With r²SCAN+rVV10, we obtain for the band of the rock of CH3 bonded to Si (mixed with the antisymmetric Si-C stretch of CH3 bonded to Si; the 2nd highest in wavenumber of 3 such; 2 modes per cell) at the reacting site after the step Ge-H* + SiMe3(NMe2) → Ge-SiMe3* + HNMe2 on Ge(100)-(2×1)-H phase with all dimers doubly occupied as H–Ge–Ge–H (1.3 nm² surface cell) (remark: the product may have lower forms) a relative weight of the specified vibration in the band of 58 %.

Calculations on the band of the rock of CH3 bonded to C (mixed with the twist of CH2 bonded to C and S; the higher in wavenumber of 2 such; one mode per cell) at the reacting site after the step EtSH → SEt* + H* (EtSH dissociates at a bond to H) on bare Ru(0001) (1.0 nm² cell) with r²SCAN+rVV10 (remark: the product may have lower forms) yield a relative weight of the specified vibration in the band of 42 %.

Calculations on the band of the Hf-O stretch of OH bonded to Hf (mixed with the motion of the slab's own bonds; one mode per cell) at the reacting site before the step O-H* + HfBr4 → O-HfBr3* + HBr on hydroxylated m-HfO2(-111) (2.3 terminal OH and 2.3 μ-OH per nm²) (1.3 nm² surface cell) with r²SCAN+rVV10 (remark: less sure, as it couples to atoms that were held) yield a relative weight of the specified vibration in the band of 41 %.

Calculations on the band of the twist of SiH2 bonded to Ge and Si (mixed with the rock of SiH3 bonded to Si; wag of SiH2 bonded to Ge and Si; one mode per cell) at the reacting site after the step Si2H6(g) → Si2H5* + H* (at the two atoms of one dimer (bare Si and bare Ge)) on Si(001)-(2×1) slab with the remaining surface sites passivated by hydrogen (2.4 nm² surface cell) with r²SCAN+rVV10 (remark: the product may have lower forms) yield a relative weight of the specified vibration in the band of 53 %.